Computed values

Task: estimate the r²SCAN+rVV10 result for the reaction Si-H* + BCl3 → Si-BCl2* + HCl (ligand exchange on a hydrogen-ended surface) on Si(111):H (one H per top-layer Si) (1.15 nm² supercell) (remark: its k-points omit Γ, so the gap may be too wide).
Answer: lowest unoccupied level of the slab (after the step, with any gaseous product gone, relative to vacuum) -3.73 eV